| Formula | Symmetry | Functional | Volume [Å³ per atom] |
|---|---|---|---|
| IrInRb2Te2S2 | R-3m | r²SCAN+rVV10 | 27 |
| La4TlKO4Te3 | I4mm | DFT-PBEsol | 24 |
| Mg2PbO4 | P21/c | DFT-r2SCAN | 12 |
| AlPtBa | P4/nmm | DFT-r2SCAN | 29 |
| Pd16Zr6Si7 | R3m | DFT-r2SCAN | 16 |
| PtSbTe4 | P2/m | r²SCAN+rVV10 | 28 |
| InO4N | Aem2 | rev-vdW-DF2 | 14 |
| Ga2Te5 | I4/m | r²SCAN+rVV10 | 31 |